Simulation summary

Al3Ge3ILi4O12 (P-43n, no. 218); DFT-r2SCAN; enthalpy of formation: -2.42 eV per atom
HgSnSr2 (Fm-3m, no. 225); r2SCAN+rVV10; density: 6.42 g/cm^3; energy relative to competing phases: -43 meV atom⁻¹; E_coh: 2.78 eV per atom
Cs3TlAs4F16 (P1); DFT-r2SCAN; enthalpy of formation: -2.47 eV per atom
ThPtSi (I41md); DFT-r2SCAN; hyperbolic bandwidth: 0.00 eV; chroma C*: 1; lightness L*: 71; a* (CIE 1976 L*a*b*): -1; color coordinate b*: 0.00; minimum plasma energy over polarizations: 2.10 eV
BeRu3 (Cmcm, no. 63); DFT-r2SCAN; enthalpy of formation: -0.06 eV per atom
2H-LiTaSe2 (P63/mmc), temperature: 300; Boltzmann equation in PBEsol; mean phonon contribution to the thermal conductivity κph (300 K, PBEsol): 3.99 W/(m K)
K3HBr2 (P-3m1); the Bethe-Salpeter equation (on r2SCAN's bands); S1 exciton binding energy (BSE): 1.670 eV; first bright exciton energy above S1: 0.000 meV; splitting between the lowest singlet and the first non-dark singlet: 0.000 meV; total oscillator strength f_tot of the first bright exciton: 3.48 per nm³; oscillator strength f of the lowest-energy bright exciton, maximized over light polarization: 5.2 per nm³; singlet–triplet energy gap ΔEST: 619.2 meV
Br3CsV (P63/mmc, no. 194); r2SCAN+U+rVV10; minimum VB1–VB2 splitting over states near the VBM: 0.00 eV; minimum eigenvalue of the hole effective-mass tensor: 5.22 m0; hole effective mass in the heaviest direction: 10.79 m0; splitting between the top two valence bands at the VBM: 0.11 eV
KO3RbSi (P21, no. 4); DFT-r2SCAN; enthalpy of formation: -2.50 eV per atom
Ba2GaH9Zn (R3, no. 146); at 0 K, PBE; largest clamped electro-optic coefficient: 2.81 pm/V; highest clamped EO figure of merit n³r: 28.4 pm/V; maximum clamped EO figure of merit n³r/εr (εr in the field direction): 1.82 pm/V
K3Ba2Bi2H (I-4m2); DFT-HSE06; calculated Eg: 0.92 eV
Nb2Sn (Cmcm, no. 63); DFT-r2SCAN; density: 8.83 g/cm^3; energy relative to competing phases: 33 meV atom⁻¹; E_coh: 5.52 eV per atom; density of states at the Fermi level: 0.58 per eV per atom